formula & space group & case & theory & remark & result \\
\hline
La2Sc2HfZrPt4 & C222 & +2.25% shear strain between [100] and [001] & r²SCAN & - & electronic density of states near the Fermi level (within about 0.2 eV) 0.784 states/eV per atom; ΔE vs. the undeformed cell 1.837 meV per atom; shear stress τ 1.124 GPa \\
MgTaRh2 & #225 & - & DFT-LDA & - & electronic density of states near the Fermi level (within about 0.2 eV) 0.775 states/eV per atom; average v_F 3.063 10⁵ m/s \\
Ca2Au4GaGe3 & #115 & at 4 GPa & SCAN & doubtful: the average over energy may be far from the value at the Fermi level itself, and can even change the other way & electronic density of states near the Fermi level (within about 0.2 eV) 0.364 states/eV per atom \\
Ni2CuAl4 & I4/mmm & - & r2SCAN+rVV10 & - & electronic density of states near the Fermi level (within about 0.2 eV) 0.332 states/eV per atom \\